Q: What does PBEsol give for SnReO5 (Amm2) (remark: doubtful)?
A: The electronic density of states near the Fermi level (within about 0.4 eV) is 0.334 states/eV per atom and the spin polarization near the Fermi level is 28.23 %.

Q: What does LDA give for InAlN2 (P3m1) (remark: without LO-TO splitting)?
A: The highest Γ-point phonon frequency is 721 cm-1.

Task: estimate the HSE06@PBE result for SiGeC14 (Imm2) ((001)-plane biaxial strain: +1.5%).
Answer: theoretical band-gap energy 2.71 eV

Q: What does PBEsol give for RuOS (Pmn21) (remark: doubtful)?
A: The directionally averaged hole effective mass (harmonic mean) is 2.353 mₑ.